Calculated properties

According to DFT-r2SCAN, SrNi2P4 in I4/mmm has a Vzz(Sr) of -4.45 ×10²¹ V/m², an electric field gradient asymmetry η at the strontium nucleus of 0.00, a Sr quadrupolar coupling magnitude of 32.8 MHz, a highest ν_NQR(Sr) of 5.47 MHz, a Vzz(Ni) of -0.83 ×10²¹ V/m² and an electric field gradient asymmetry η at the nickel nucleus of 0.00.